First-principles data

DFT-r2SCAN run on diamond (carbon), fluorine at a substitutional site, lowest-energy configuration for each charge state finished: algebraically smallest eigenvalue of P_ij, the elastic dipole tensor, in the -1 charge state with E_F at the valence-band edge (positive if the crystal expands) = 15.8 eV, second-largest principal value of the elastic dipole tensor P_ij at q = -1 with the Fermi level at the valence band edge (positive sign for expansion) = 15.8 eV, P_max(q = -1, E_F = E_VBM), largest eigenvalue of the elastic dipole tensor (positive = expansion) = 30.2 eV
DD-r2SCAN run on cubic yttrium oxide (Ia-3, No. 206), silicon at the yttrium position, lowest-energy configuration for each charge state (remark: the supercell may bias an open shell's anisotropy; not checked against measurements) finished: algebraically smallest eigenvalue of P_ij, the elastic dipole tensor, in the +2 charge state with E_F at the valence-band edge (positive if the crystal expands) = -13.3 eV, second-largest principal value of the elastic dipole tensor P_ij at q = +2 with the Fermi level at the valence band edge (positive sign for expansion) = -9.2 eV, P_max(q = +2, E_F = E_VBM), largest eigenvalue of the elastic dipole tensor (positive = expansion) = -6.7 eV
DFT-HSE06 run on diamond cubic Si (Fd-3m), Cl on Si's site, in its lowest form at each charge finished: minimum principal component of the elastic dipole tensor for q = 0 (positive = expansive) = 5.8 eV, intermediate principal elastic dipole component, charge 0 (sign convention: positive = expansive) = 6.4 eV, maximum eigenvalue of the elastic dipole tensor P_ij for q = 0 (positive = expansive) = 10.3 eV
DD-r2SCAN run on HZO (HfZrO4) (Pc, No. 7), germanium at the hafnium position, ordered alloy, ground-state structure in each charge state (remark: not checked against measurements) finished: minimum principal component of the elastic dipole tensor for q = 0 (positive = expansive) = -8.4 eV, intermediate principal elastic dipole component, charge 0 (sign convention: positive = expansive) = -4.3 eV, maximum eigenvalue of the elastic dipole tensor P_ij for q = 0 (positive = expansive) = 6.5 eV
DFT-r2SCAN run on low quartz (silica), defect pair of a native oxygen interstitial and a native oxygen interstitial, lowest-energy configuration for each charge state (remark: not checked against measurements) finished: algebraically smallest eigenvalue of P_ij, the elastic dipole tensor, in the -2 charge state with E_F at the valence-band edge (positive if the crystal expands) = 1.8 eV, second-largest principal value of the elastic dipole tensor P_ij at q = -2 with the Fermi level at the valence band edge (positive sign for expansion) = 9.5 eV, P_max(q = -2, E_F = E_VBM), largest eigenvalue of the elastic dipole tensor (positive = expansion) = 13.8 eV
DD-r2SCAN run on rutile germanium dioxide, titanium at the germanium position, lowest-energy configuration for each charge state (remark: not checked against measurements) finished: minimum principal component of the elastic dipole tensor for q = 0 (positive = expansive) = 4.9 eV, intermediate principal elastic dipole component, charge 0 (sign convention: positive = expansive) = 6.5 eV, maximum eigenvalue of the elastic dipole tensor P_ij for q = 0 (positive = expansive) = 7.7 eV
DFT-r2SCAN run on 4H-SiC (P63mc), Mo on Si's site, in its lowest form at each charge (remark: not checked against measurements) finished: minimum principal component of the elastic dipole tensor for q = 0 (positive = expansive) = 7.8 eV, intermediate principal elastic dipole component, charge 0 (sign convention: positive = expansive) = 12.2 eV, maximum eigenvalue of the elastic dipole tensor P_ij for q = 0 (positive = expansive) = 12.2 eV
DFT-PBEsol run on zinc blende gallium arsenide, tin interstitial defect, at the global minimum of its migration energy profile (remark: a rival form or path lies close; the same calculation in r2SCAN missed its lab check) finished: algebraically smallest eigenvalue of P_ij, the elastic dipole tensor, in the +2 charge state with E_F at the valence-band edge (positive if the crystal expands) = 14.4 eV, second-largest principal value of the elastic dipole tensor P_ij at q = +2 with the Fermi level at the valence band edge (positive sign for expansion) = 14.4 eV, P_max(q = +2, E_F = E_VBM), largest eigenvalue of the elastic dipole tensor (positive = expansion) = 15.0 eV
DFT-r2SCAN run on wurtzite AlN (P63mc), Ge on Al's site next to interstitial N, in its lowest form at each charge (remark: not checked against measurements) finished: minimum principal component of the elastic dipole tensor for q = 0 (positive = expansive) = 9.3 eV, intermediate principal elastic dipole component, charge 0 (sign convention: positive = expansive) = 10.3 eV, maximum eigenvalue of the elastic dipole tensor P_ij for q = 0 (positive = expansive) = 23.2 eV
DFT-HSE06 run on monoclinic hafnium oxide (P2_1/c, No. 14), defect pair of a native oxygen interstitial and a hydrogen interstitial defect, lowest-energy configuration for each charge state (remark: not checked against measurements) finished: algebraically smallest eigenvalue of P_ij, the elastic dipole tensor, in the -1 charge state with E_F at the valence-band edge (positive if the crystal expands) = 3.0 eV, second-largest principal value of the elastic dipole tensor P_ij at q = -1 with the Fermi level at the valence band edge (positive sign for expansion) = 6.0 eV, P_max(q = -1, E_F = E_VBM), largest eigenvalue of the elastic dipole tensor (positive = expansion) = 9.7 eV
DFT-HSE06 run on boron nitride (BN) (F-43m, No. 216), ruthenium interstitial defect, at the global minimum of its migration energy profile (remark: not checked against measurements) finished: algebraically smallest eigenvalue of P_ij, the elastic dipole tensor, in the +2 charge state with E_F at the valence-band edge (positive if the crystal expands) = 34.9 eV, second-largest principal value of the elastic dipole tensor P_ij at q = +2 with the Fermi level at the valence band edge (positive sign for expansion) = 53.5 eV, P_max(q = +2, E_F = E_VBM), largest eigenvalue of the elastic dipole tensor (positive = expansion) = 77.5 eV
DD-r2SCAN run on wurtzite gallium nitride, tin at the gallium position, lowest-energy configuration for each charge state (remark: not checked against measurements) finished: algebraically smallest eigenvalue of P_ij, the elastic dipole tensor, in the +1 charge state with E_F at the valence-band edge (positive if the crystal expands) = 6.4 eV, second-largest principal value of the elastic dipole tensor P_ij at q = +1 with the Fermi level at the valence band edge (positive sign for expansion) = 9.8 eV, P_max(q = +1, E_F = E_VBM), largest eigenvalue of the elastic dipole tensor (positive = expansion) = 9.8 eV
DFT-r2SCAN run on monoclinic gallium oxide, defect pair of nitrogen at the oxygen position and nitrogen at the oxygen position, lowest-energy configuration for each charge state (remark: not checked against measurements) finished: algebraically smallest eigenvalue of P_ij, the elastic dipole tensor, in the +2 charge state with E_F at the valence-band edge (positive if the crystal expands) = -1.8 eV, second-largest principal value of the elastic dipole tensor P_ij at q = +2 with the Fermi level at the valence band edge (positive sign for expansion) = 10.0 eV, P_max(q = +2, E_F = E_VBM), largest eigenvalue of the elastic dipole tensor (positive = expansion) = 14.5 eV
DFT-HSE06 run on monoclinic zirconia (P2_1/c, No. 14), germanium at the zirconium position, lowest-energy configuration for each charge state (remark: not checked against measurements) finished: algebraically smallest eigenvalue of P_ij, the elastic dipole tensor, in the -2 charge state with E_F at the valence-band edge (positive if the crystal expands) = 6.7 eV, second-largest principal value of the elastic dipole tensor P_ij at q = -2 with the Fermi level at the valence band edge (positive sign for expansion) = 8.4 eV, P_max(q = -2, E_F = E_VBM), largest eigenvalue of the elastic dipole tensor (positive = expansion) = 17.5 eV
DFT-PBEsol run on θ-alumina, sodium interstitial defect, at the global minimum of its migration energy profile (remark: a rival form or path lies close; not checked against measurements) finished: algebraically smallest eigenvalue of P_ij, the elastic dipole tensor, in the +1 charge state with E_F at the valence-band edge (positive if the crystal expands) = 3.3 eV, second-largest principal value of the elastic dipole tensor P_ij at q = +1 with the Fermi level at the valence band edge (positive sign for expansion) = 15.8 eV, P_max(q = +1, E_F = E_VBM), largest eigenvalue of the elastic dipole tensor (positive = expansion) = 20.4 eV
DFT-HSE06 run on β-silicon nitride, osmium at the silicon position, lowest-energy configuration for each charge state (remark: the supercell may bias an open shell's anisotropy; not checked against measurements) finished: algebraically smallest eigenvalue of P_ij, the elastic dipole tensor, in the +1 charge state with E_F at the valence-band edge (positive if the crystal expands) = 4.6 eV, second-largest principal value of the elastic dipole tensor P_ij at q = +1 with the Fermi level at the valence band edge (positive sign for expansion) = 13.2 eV, P_max(q = +1, E_F = E_VBM), largest eigenvalue of the elastic dipole tensor (positive = expansion) = 14.3 eV
DFT-r2SCAN run on zinc-blende InP (F-43m), Li on In's site, in its lowest form at each charge finished: algebraically smallest eigenvalue of P_ij, the elastic dipole tensor, in the -1 charge state with E_F at the valence-band edge (positive if the crystal expands) = -7.1 eV, second-largest principal value of the elastic dipole tensor P_ij at q = -1 with the Fermi level at the valence band edge (positive sign for expansion) = -1.7 eV, P_max(q = -1, E_F = E_VBM), largest eigenvalue of the elastic dipole tensor (positive = expansion) = -1.7 eV
DFT-r2SCAN run on C54 TiSi2 (Fddd), Rh on Ti's site (remark: not checked against measurements) finished: P_min, lowest principal value of the elastic dipole tensor P_ij (P > 0 for expansion) = -6.0 eV, middle principal value of the elastic dipole tensor P_ij (positive = expands the crystal) = -4.1 eV, highest principal component of the elastic dipole tensor, P_max (positive for expansion of the host) = -1.9 eV
DFT-HSE06 run on IGZO (InGaZnO4) (P2/m, No. 10), defect pair of tin at the gallium position and lithium at the zinc position, ordered cations, ground-state configuration in each charge state (remark: not checked against measurements) finished: minimum principal component of the elastic dipole tensor for q = 0 (positive = expansive) = 5.3 eV, intermediate principal elastic dipole component, charge 0 (sign convention: positive = expansive) = 5.6 eV, maximum eigenvalue of the elastic dipole tensor P_ij for q = 0 (positive = expansive) = 5.9 eV
DFT-r2SCAN run on wurtzite zinc oxide (P6_3mc, No. 186), hydrogen interstitial defect, lowest-energy configuration for each charge state (remark: not checked against measurements) finished: algebraically smallest eigenvalue of P_ij, the elastic dipole tensor, in the +1 charge state with E_F at the valence-band edge (positive if the crystal expands) = 8.6 eV, second-largest principal value of the elastic dipole tensor P_ij at q = +1 with the Fermi level at the valence band edge (positive sign for expansion) = 9.0 eV, P_max(q = +1, E_F = E_VBM), largest eigenvalue of the elastic dipole tensor (positive = expansion) = 9.0 eV
DFT-PBEsol run on MnP-type nickel monosilicide (Pnma, No. 62), tin at the silicon position (remark: not checked against measurements) finished: P_min, lowest principal value of the elastic dipole tensor P_ij (P > 0 for expansion) = 9.5 eV, middle principal value of the elastic dipole tensor P_ij (positive = expands the crystal) = 11.0 eV, highest principal component of the elastic dipole tensor, P_max (positive for expansion of the host) = 12.1 eV
DFT-r2SCAN run on CuAu-I ordered InGaAs2 (P-4m2), As on Ga's site, an ordered alloy, in its lowest form at each charge (remark: not checked against measurements) finished: minimum principal component of the elastic dipole tensor for q = 0 (positive = expansive) = 3.9 eV, intermediate principal elastic dipole component, charge 0 (sign convention: positive = expansive) = 5.4 eV, maximum eigenvalue of the elastic dipole tensor P_ij for q = 0 (positive = expansive) = 5.4 eV
RPBE run on rock salt titanium nitride, defect pair of a titanium-site vacancy and zirconium at the titanium position, at the global minimum of its migration energy profile (remark: not checked against measurements) finished: P_min, lowest principal value of the elastic dipole tensor P_ij (P > 0 for expansion) = 3.6 eV, middle principal value of the elastic dipole tensor P_ij (positive = expands the crystal) = 4.2 eV, highest principal component of the elastic dipole tensor, P_max (positive for expansion of the host) = 5.4 eV
DD-r2SCAN run on bixbyite In2O3 (Ia-3), P on O's site, in its lowest form at each charge (remark: not checked against measurements) finished: algebraically smallest eigenvalue of P_ij, the elastic dipole tensor, in the +1 charge state with E_F at the valence-band edge (positive if the crystal expands) = 9.2 eV, second-largest principal value of the elastic dipole tensor P_ij at q = +1 with the Fermi level at the valence band edge (positive sign for expansion) = 15.8 eV, P_max(q = +1, E_F = E_VBM), largest eigenvalue of the elastic dipole tensor (positive = expansion) = 29.1 eV